Formula  Case  Functional  Remark  Result
the reaction SiHI3* → SiHI2* + I* on Ni-terminated δ-Ni2Si(100) (axes b < a < c) precovered with 15.3 Si per nm²  1.05 nm² cell  harmonic transition-state theory on optB88-vdW//rev-vdW-DF2  the same calculation in rev-vdW-DF2 missed its lab check on clean surfaces' barriers  log10 k_fwd (s⁻¹) at 200 °C 7.9; log10 k_fwd (s⁻¹) at 300 °C 8.7; log10 k_fwd (s⁻¹) at 400 °C 9.3; base-10 logarithm of the per-site reverse rate constant in s⁻¹ at 300 °C and unit coverages -1.1; base-10 logarithm of the reactive sticking coefficient at 300 °C -1.1
the reaction Rh(EtCp)(chd)* → Rh(EtCp)* + chd* on Rh(211)  chd: 1,3-cyclohexadiene  harmonic transition-state theory on r2SCAN+rVV10//rev-vdW-DF2  the same calculation in rev-vdW-DF2 missed its lab check on barriers; an adsorbate's ring lies on the surface, and has nearly left its metal; DFT didn't follow the whole path; the slab's lower magnetic state isn't used  log10 k_fwd (s⁻¹) at 200 °C 12.2; log10 k_fwd (s⁻¹) at 300 °C 12.5; log10 k_fwd (s⁻¹) at 400 °C 12.7; base-10 logarithm of the per-site reverse rate constant in s⁻¹ at 300 °C and unit coverages -3.4
the reaction HCl* → Cl* + H* on Si-terminated NiSi2(111) precovered with 5.2 Cl per nm²  1.15 nm² cell  harmonic transition-state theory on rev-vdW-DF2  this method missed its lab check on clean surfaces' barriers  log10 k_fwd (s⁻¹) at 200 °C 9.1; log10 k_fwd (s⁻¹) at 300 °C 9.7; log10 k_fwd (s⁻¹) at 400 °C 10.1; base-10 logarithm of the per-site reverse rate constant in s⁻¹ at 300 °C and unit coverages 2.7
reaction Al(C2H5)2(dmap)* → Al(C2H5)(dmap)* + C2H5* on Al/Cu-terminated θ-CuAl2(101)  dmap: 1-dimethylamino-2-propoxide  harmonic transition-state theory on r2SCAN+rVV10//rev-vdW-DF2  the same calculation in rev-vdW-DF2 missed its lab check on barriers  log10 k_fwd (s⁻¹) at 200 °C 6.2; log10 k_fwd (s⁻¹) at 300 °C 7.3; log10 k_fwd (s⁻¹) at 400 °C 8.1; base-10 logarithm of the per-site reverse rate constant in s⁻¹ at 300 °C and unit coverages 0.9; base-10 logarithm of the reactive sticking coefficient at 300 °C 0.0